Simulation summary

Compound, Space group, Case, Theory, Remark, Result
IrSbS, #31, "Cl-for-S substitution (Cl_S), 1-in-8 replacement", DFT (LDA), -, lattice constant a 3.852 Å; lattice constant b 4.927 Å; cell length c 6.027 Å; mean distance between the dopant and its 4 nearest neighbours 2.576 Å; ΔV/V (per-atom volumes) 1.466 %
SiGe2C5, I-42m, -, DFT-PBEsol, -, calculated VBM–CBM gap 1.08 eV
MgZnSe2, Cm, "N substituting for Se (site 3 of 4), 25% N", DFT-PBEsol, -, lattice constant a 15.09 Å; lattice constant b 3.421 Å; cell length c 7.134 Å; mean distance between the dopant and its 4 nearest neighbours 1.981 Å; ΔV/V (per-atom volumes) -17.02 %
SiSSe, -, "As-for-Se substitution (As_Se) in a sheet, 1-in-12 replacement", DFT-PBE, doubtful, substitution energy 1.75 eV
Mg2ZnO3, #164, "(10-10) facet, 7.8 Å thin film", DFT-PBEsol, -, ionization potential 4.06 eV
AgPb, #221, "(110) facet, 7.8 Å thin film", revPBE, -, workfunction 4.04 eV
TaNbS3Se, #156, "Sc-for-Ta substitution (Sc_Ta), 1-in-4 replacement", PET-OMat-S (machine-learned potential), doubtful: it includes the strain energy of another functional's geometry, substitution energy -0.41 eV
Hf2SSe3, #164, "P-for-S substitution (P_S), 1-in-6 replacement", PBE+D3(BJ), -, substitution energy 2.40 eV
W2SSeTe2, #156, "neutral Se vacancy (V_Se), 24-atom simulation cell, with respect to the elemental phases", r²SCAN+rVV10, -, formation energy E_f 3.46 eV
Hf2NbZr3Zn6, #35, -, SevenNet-0 (machine-learned potential), -, S-wave velocity of the polycrystalline material 1.228 km/s; θD from the mean sound velocity 156.9 K
TlBiSeTe, R3m, "(11-20) surface, 6.5 Å film", DFT (LDA), -, ionization potential 4.65 eV
TiSn2Se6, #164, "In-for-Sn substitution (In_Sn), 1-in-8 replacement", PBE+D3(BJ), -, lattice constant a 3.740 Å; cell length c 17.89 Å; mean distance between the dopant and its 6 nearest neighbours 2.731 Å; ΔV/V (per-atom volumes) -0.595 %
Mn3FeTe4, #164, "(10-10) facet, 3.5 Å thin film", DFT-PBEsol, -, net magnetization 1.73 μB/atom
zinc metasilicate, #155, "Al-for-Si substitution (Al_Si), 1-in-8 replacement", DFT-PBEsol, -, lattice constant a 4.919 Å; cell length c 12.84 Å; mean distance between the dopant and its 6 nearest neighbours 1.919 Å; ΔV/V (per-atom volumes) 0.650 %
TaSiC2, P3m1, "neutral Si vacancy (site 1 of 3), 36-atom cell, from the pure elements", rVV10, doubtful: it includes the strain energy of another functional's geometry, formation energy E_f 3.02 eV
BaSrPI, #160, "(11-20) facet, 6.9 Å thin film", HSE06@PBE, -, calculated direct band gap 1.468 eV
BiSbTe2, #156, "neutral Bi vacancy (V_Bi) (site 1 of 3), 36 atoms/cell", PBE+D3, doubtful, total spin magnetic moment of the cell 0.005 μB; maximum spin magnetic moment on a single atom 0.001 μB
WSeS, C2/m, "sheet, 3 layers", DFT-PBE, -, electron affinity χ 3.79 eV
WSiGe, P3212, -, DFT-r2SCAN, -, volume 14.2 Å3/atom
Pt3PdSi4, #6, "neutral Pd vacancy (V_Pd), 32 atoms/cell", DFT-r2SCAN, -, average nearest-neighbor outward relaxation at the defect site -0.105 Å; maximum displacement of a host atom from its unrelaxed position 0.255 Å
2H-SnS2, P-3m1, "Sb substituting for Sn, 1 in 9", DFT-PBEsol, doubtful, total spin magnetic moment of the cell 0.139 μB; maximum spin magnetic moment on a single atom 0.018 μB
Mg3Cd, -, "(111) film, thickness ≈ 8 Å, Ag substituted for the outermost Cd", DFT (LDA), doubtful, D(E) averaged from about 0.2 eV below to about 0.2 eV above EF 0.560 states/eV per atom
In2GaAs3, P3m1, "(11-20) surface, 6.3 Å film", DFT-PBEsol, -, calculated VBM–CBM gap 0.34 eV
vacancy-ordered double perovskite cesium hexachlorostannate, -, -, SevenNet-0 (machine-learned potential), -, G_VRH 2.42 GPa; VRH Young's modulus 6.54 GPa; C11 9.92 GPa; C12 5.94 GPa; C44 2.76 GPa; νH 0.350